First-principles data

| Crystal | Space group | System | Functional | Remark | Result |
|---|---|---|---|---|---|
| Ta3N5 | Cmcm | interstitial Ni | r2SCAN with HSE06 band edges | a lower state may be missing | 0–0 transition energy for electron capture starting from charge state +2 1.25 eV; lattice relaxation energy for electron capture by the +2 charge state 0.72 eV; ⟨ħω⟩ (e⁻ capture, initial q = +2) 40 meV; classical electron capture barrier ΔEb (initial charge +2) 0.10 eV; photoluminescence linewidth at 300 K for recombination of a conduction-band electron with the defect in charge state +2 0.50 eV |
| ferroelectric orthorhombic zirconium dioxide | - | zirconium-site molybdenum (Mo_Zr) | DD-RSH-CAM | a charge may not be stable | 0–0 transition energy for electron capture starting from charge state +1 3.49 eV; lattice relaxation energy for electron capture by the +1 charge state 1.06 eV; ⟨ħω⟩ (e⁻ capture, initial q = +1) 79 meV; lower bound on the Huang–Rhys factor S for electron capture in charge state +1 13.4; classical electron capture barrier ΔEb (initial charge +1) 1.39 eV; luminescence peak if a centre of charge +1 captures an electron radiatively 2.43 eV |